compound & case & functional & remark & ΔE$_{B}$(O 1s, initial state) with respect to the pristine-film O average [eV] & initial-state O 1s core-level binding energy shift relative to the same atom in the defect-free structure [eV] \\
\hline
amorphous In-Ga-Zn oxide (In:Ga:Zn = 2:1:2) & O atom (bonded to 2 In and 1 Ga; 3.22 Å from the defect) at an O vacancy (charge 0; the missing O was bonded to 1 In and 3 Zn; nearest metals Zn at 1.5 Å, Zn at 1.6 Å, In at 2.0 Å, Zn at 3.1 Å and Ga at 3.6 Å) & r²SCAN & not checked against measurements; a learned potential made the glass; with the core hole its sign may differ & 0.07 & -0.04 \\
amorphous oxide with a metal composition of In:Ga:Zn = 2:1:1 & O atom (bonded to 2 In and 1 Zn; 2.87 Å from the defect) at interstitial H (charge +1; as a hydroxyl; nearest metals Zn at 2.5 Å, Ga at 2.5 Å, In at 2.6 Å, Ga at 2.7 Å and In at 2.8 Å) & r²SCAN & not checked against measurements; a learned potential made the glass; without the cell's charged background, about 0.2 eV higher per unit of positive charge; with the core hole its sign may differ & -0.34 & -0.03 \\
amorphous In-Ga-Zn oxide (In:Ga:Zn = 1:1:4) & O atom (bonded to 3 In and 1 Zn; 3.16 Å from the defect) at an O vacancy holding one H (charge -1; as H on metal; the missing O was bonded to 4 Zn; nearest metals Zn at 1.5 Å, Zn at 1.7 Å, In at 2.1 Å, Zn at 2.7 Å and Zn at 3.3 Å) & r²SCAN & not checked against measurements; a learned potential made the glass; it may ionize in a larger cell; metals trap two of the electrons, and in HSE06 such forms are almost never as stable as charge +1; without the cell's charged background, about 0.2 eV higher per unit of positive charge; with the core hole its sign may differ & -0.37 & -0.43 \\
a-In-Zn-O (cation ratio In:Zn = 5:1) & O atom (bonded to 3 In; 3.97 Å from the defect) at interstitial H (charge -1; as a hydroxyl; nearest metals In at 2.4 Å, In at 2.7 Å, In at 2.7 Å, In at 2.7 Å and In at 2.8 Å) & r²SCAN & not checked against measurements; a learned potential made the glass; it may ionize in a larger cell; metals trap two of the electrons, and in HSE06 such forms are almost never as stable as charge +1; without the cell's charged background, about 0.2 eV higher per unit of positive charge; with the core hole its sign may differ & -0.10 & 0.24 \\